{"formula": "Si2ON2", "sg": "Cmc21", "case": "P on Si's site", "xc": "r²SCAN", "Bader charge on P for defect charge state q = +1 [e]": 3.73, "Bader charge on P for defect charge state q = -1 [e]": 2.18}
{"formula": "h-BN", "sg": "No. 194", "case": "P_N", "xc": "r2SCAN+rVV10", "Bader charge on P for defect charge state q = 0 [e]": -0.91, "Bader charge on P for defect charge state q = -1 [e]": -0.89, "Bader charge on P for defect charge state q = -2 [e]": -0.97}